DFT results

TiMoN (I-4m2) / PET-OMAD-S (machine-learned potential) / Voigt–Reuss–Hill shear modulus 105.7 GPa / isotropic Young's modulus in the Voigt–Reuss–Hill (VRH) scheme 273.6 GPa / C11 428.7 GPa / C12 128.5 GPa / C13 165.5 GPa / C33 256.9 GPa